DFT results

According to r2SCAN+rVV10//rev-vdW-DF2, the reaction MoF6(g) + 3 CH3OH(g) → Mo(s) + 3 HCHO(g) + 6 HF(g) (remark: this method missed its lab check, putting depositions too far uphill) has a reaction energy (electronic) of 5.54 eV, a Gibbs reaction energy at 200 °C, all gases at 1 bar each of 1.76 eV, a Gibbs reaction energy at 300 °C, all gases at 1 bar each of 1.07 eV and a Gibbs reaction energy at 400 °C, all gases at 1 bar each of 0.37 eV.
At the rev-vdW-DF2 level, the reaction Ru(CH2CHCH2)2(cod)(g) + 14 NH3(g) → Ru(s) + 14 HCN(g) + 25 H2(g) (cod: 1,5-cyclooctadiene) (remark: this method missed its lab check, putting depositions too far uphill) shows a reaction energy (electronic) of 30.35 eV, a Gibbs reaction energy at 200 °C, all gases at 1 bar each of 8.93 eV, a Gibbs reaction energy at 300 °C, all gases at 1 bar each of 5.66 eV and a Gibbs reaction energy at 400 °C, all gases at 1 bar each of 2.33 eV.
At the optB88-vdW//rev-vdW-DF2 level, the reaction TiBr4(g) + 13 AlH(CH3)2(g) → Al3Ti(s) + 6 Al(CH3)3(g) + 4 Al(CH3)2Br(g) + 13/2 H2(g) (remark: this method missed its lab check, putting depositions too far uphill) shows a reaction energy (electronic) of -6.69 eV, a Gibbs reaction energy at 200 °C, all gases at 1 bar each of -6.68 eV, a Gibbs reaction energy at 300 °C, all gases at 1 bar each of -6.74 eV and a Gibbs reaction energy at 400 °C, all gases at 1 bar each of -6.80 eV.
At the r2SCAN+rVV10//rev-vdW-DF2 level, the reaction Ir(CH2CHCH2)3(g) → Ir(s) + 3/2 CH3CHCH2(g) + 3/2 CH2CCH2(g) (remark: this method missed its lab check, putting depositions too far uphill) shows a reaction energy (electronic) of 0.73 eV, a Gibbs reaction energy at 200 °C, all gases at 1 bar each of -1.22 eV, a Gibbs reaction energy at 300 °C, all gases at 1 bar each of -1.59 eV and a Gibbs reaction energy at 400 °C, all gases at 1 bar each of -1.96 eV.
At the optB88-vdW//rev-vdW-DF2 level, the reaction 3 Mo(CO)6(g) + SiH3CH3(g) → Mo3Si(s) + 18 CO(g) + H2(g) + CH4(g) (remark: this method missed its lab check, putting depositions too far uphill) shows a reaction energy (electronic) of 13.76 eV, a Gibbs reaction energy at 200 °C, all gases at 1 bar each of 2.08 eV, a Gibbs reaction energy at 300 °C, all gases at 1 bar each of -0.15 eV and a Gibbs reaction energy at 400 °C, all gases at 1 bar each of -2.34 eV.
At the optB88-vdW//rev-vdW-DF2 level, the reaction Ni(iPr-amd)2(g) + 2/3 Si3H8(g) → NiSi2(s) + 2 CH3CH(CH3)NCCH2(g) + 2 CH3CN(g) + C2H2(g) + 20/3 H2(g) (iPr-amd: N,N'-diisopropylacetamidinate) (remark: this method missed its lab check, putting depositions too far uphill) shows a reaction energy (electronic) of 7.27 eV, a Gibbs reaction energy at 200 °C, all gases at 1 bar each of -0.96 eV, a Gibbs reaction energy at 300 °C, all gases at 1 bar each of -2.38 eV and a Gibbs reaction energy at 400 °C, all gases at 1 bar each of -3.80 eV.
At the r2SCAN+rVV10//rev-vdW-DF2 level, the reaction 4 Ru(acac)3(g) + 26 Al(CH3)2Cl(g) + 12 H2(g) → Ru4Al13(s) + 13 Al(CH3)Cl2(g) + 6 CH3CCC(CH3)O(g) + 6 CH3CHO(g) + 6 CH3CCH(g) + 39 CH3(g) + 12 H2O(g) (acac: acetylacetonate) (remark: this method missed its lab check, putting depositions too far uphill) shows a reaction energy (electronic) of 79.27 eV, a Gibbs reaction energy at 200 °C, all gases at 1 bar each of 46.26 eV, a Gibbs reaction energy at 300 °C, all gases at 1 bar each of 40.02 eV and a Gibbs reaction energy at 400 °C, all gases at 1 bar each of 33.86 eV.
According to optB88-vdW//rev-vdW-DF2, the reaction TaCl5(g) + 9/2 Si2H6(g) → TaSi2(s) + 5/2 SiCl2(g) + 9/2 H2(g) + 9/2 SiH4(g) (remark: this method missed its lab check, putting depositions too far uphill) has a reaction energy (electronic) of 1.71 eV, a Gibbs reaction energy at 200 °C, all gases at 1 bar each of -1.87 eV, a Gibbs reaction energy at 300 °C, all gases at 1 bar each of -2.54 eV and a Gibbs reaction energy at 400 °C, all gases at 1 bar each of -3.20 eV.
At the RPBE//rev-vdW-DF2 level, the reaction Rh(C2H4)2(acac)(g) + 9/2 CH3OH(g) → Rh(s) + Hacac(g) + 9/2 HCHO(g) + 4 CH4(g) (Hacac: acetylacetone (enol), acac: acetylacetonate) (remark: this method missed its lab check, putting depositions too far uphill) shows a reaction energy (electronic) of -0.29 eV, a Gibbs reaction energy at 200 °C, all gases at 1 bar each of -3.54 eV, a Gibbs reaction energy at 300 °C, all gases at 1 bar each of -4.08 eV and a Gibbs reaction energy at 400 °C, all gases at 1 bar each of -4.62 eV.
At the RPBE//rev-vdW-DF2 level, the reaction 3 RhCl(PF3)2(g) + 11/2 SiH4(g) → Rh3Si4(s) + 6 PF3(g) + 3/2 SiCl2(g) + 11 H2(g) (remark: this method missed its lab check, putting depositions too far uphill) shows a reaction energy (electronic) of -4.69 eV, a Gibbs reaction energy at 200 °C, all gases at 1 bar each of -11.18 eV, a Gibbs reaction energy at 300 °C, all gases at 1 bar each of -12.37 eV and a Gibbs reaction energy at 400 °C, all gases at 1 bar each of -13.58 eV.
According to r2SCAN+rVV10//rev-vdW-DF2, the reaction Ni(iPr-dad)2(g) + 1/2 Si2H6(g) → NiSi(s) + 10/3 CH3CHCH2(g) + 2 CH3CN(g) + 2 HCN(g) + 7/2 H2(g) (iPr-dad: 1,4-diisopropyl-1,4-diazabutadiene) (remark: this method missed its lab check, putting depositions too far uphill) has a reaction energy (electronic) of 6.31 eV, a Gibbs reaction energy at 200 °C, all gases at 1 bar each of -1.90 eV, a Gibbs reaction energy at 300 °C, all gases at 1 bar each of -3.38 eV and a Gibbs reaction energy at 400 °C, all gases at 1 bar each of -4.87 eV.
At the r2SCAN+rVV10//rev-vdW-DF2 level, TiBr₄(g) + 2 SiCl₄(g) + 6 H₂(g) → TiSi₂(s) + 4 HBr(g) + 8 HCl(g) (remark: this method missed its lab check, putting depositions too far uphill) shows a reaction energy (electronic) of 9.78 eV, a Gibbs reaction energy at 200 °C, all gases at 1 bar each of 7.44 eV, a Gibbs reaction energy at 300 °C, all gases at 1 bar each of 6.96 eV and a Gibbs reaction energy at 400 °C, all gases at 1 bar each of 6.49 eV.